DFT results

At the PET-OMAD-S (machine-learned potential) level, D022 VNi3 (I4/mmm) (+0.75% biaxial strain in the (001) plane) (remark: without LO-TO splitting) shows a highest zone-center phonon frequency of 268 cm⁻¹.
At the DFT-PBEsol level, AgGaSeTe (Cc) (remark: without LO-TO splitting) shows a highest zone-center phonon frequency of 228 cm⁻¹.
According to HISS, SnSi7 (Amm2) (same cell size and shape as GeSi7) has a calculated smallest direct gap of 0.945 eV.
At the DFT (r2SCAN) level, PbSe2 (Pa-3) (+1.2% biaxial strain in the (111) plane) shows an energy relative to the unstrained cell of 0.882 meV/atom and a mean in-plane stress, positive in tension of 0.374 GPa.
At the PET-MAD-S 1.6 (machine-learned potential) level, In2GaPAs2 (I-4m2) shows a shear modulus (Hill average) of 31.11 GPa, a Young's modulus (Hill average) of 79.63 GPa, an elastic constant C11 of 107.3 GPa, an elastic constant C12 of 25.21 GPa, an elastic constant C13 of 47.31 GPa and an elastic constant C33 of 88.79 GPa.
According to DFT (r2SCAN), LiInTe2 (P-3m1) has a calculated smallest direct gap of 1.181 eV. When LiInTe2 (chalcopyrite, I-42d) is measured, the band gap is 1.46 eV.
According to MACE-MPA-0 (machine-learned potential), Cr2CoAl3 (P4/mmm) (remark: not the ground state) has an elastic constant C44 of 122.7 GPa, a Poisson's ratio (Hill average) of 0.268, a longitudinal speed of sound in a polycrystal of 6.367 km/s, a transverse speed of sound in a polycrystal of 3.584 km/s and an elastic Debye temperature of 503.4 K.
At the DFT-PBEsol level, MgTiNi2 (Fm-3m) (remark: without LO-TO splitting) shows a highest zone-center phonon frequency of 337 cm⁻¹.
According to SevenNet-0 (machine-learned potential), Ca3Cd2P4 (C2/m) has a lowest optical phonon at the zone centre (negative if imaginary) of 68.21 cm⁻¹.
At the GW (G₀W₀@PBEsol) level, Au2S (Pn-3m) (at 1 GPa) shows a calculated band gap of 2.77 eV.
At the Hartree-Fock level, rhombohedral BaTiO3 (R3m) shows a calculated band gap of 12.72 eV. When BaTiO3 (tetragonal, P4mm) is measured, the band gap is 3.26 eV (298 K).
At the hybrid DFT (HSE06) level, SnGeO4 (Pmn2_1) shows a calculated band gap of 3.01 eV.